Formula	Symmetry	System	Method	Remark	Result
orthorhombic SrCuO2	-	Cu 2p core electrons, reference: copper, in space group 225	r2SCAN	Divalent Cu's line probably comes out about 2 eV too low, so even the shift's sign may be wrong	binding energy EB (E_VBM = 0) 931.77 eV; core-level shift -0.93 eV; final-state contribution to the core-level shift -0.98 eV
ziesite (copper pyrovanadate)	-	Cu 2p core electrons, reference: copper, in space group 225	r2SCAN	Divalent Cu's line probably comes out about 2 eV too low, so even the shift's sign may be wrong	binding energy EB (E_VBM = 0) 930.76 eV; core-level shift -1.94 eV; final-state contribution to the core-level shift -1.18 eV
Gd2Mo2O7	I41/a	Gd 3d5/2 core level	r2SCAN+U	-	binding energy EB (E_VBM = 0) 1186.06 eV
Sr4IrO6	R-3c	Ir 4f core electrons, reference: iridium, in space group 225	r2SCAN	-	binding energy EB (E_VBM = 0) 60.62 eV; core-level shift -0.18 eV; initial-state component of the XPS chemical shift 0.10 eV; final-state contribution to the core-level shift -0.28 eV